NaAgAu2Ti2O6 in Cmcm by r2SCAN (remark: no self-trapped carrier was found) → self-trapping energy E_ST for electrons 0.00 eV
ZrMo3O8 in No. 164 by r2SCAN → self-trapping energy E_ST for electrons 0.08 eV, separation between the self-trapped electron level and the bottom of the conduction band 0.64 eV
RbTaMoO6 in No. 46 by r2SCAN → self-trapping energy E_ST for electrons 0.93 eV, separation between the self-trapped electron level and the bottom of the conduction band 1.96 eV, E_ST (electron localised on a metal or metalloid) 0.93 eV
MgSi10B2O24 in Cm by r2SCAN → self-trapping energy E_ST for electrons 0.91 eV, separation between the self-trapped electron level and the bottom of the conduction band 2.36 eV, Mg-centered electron polaron level depth 2.36 eV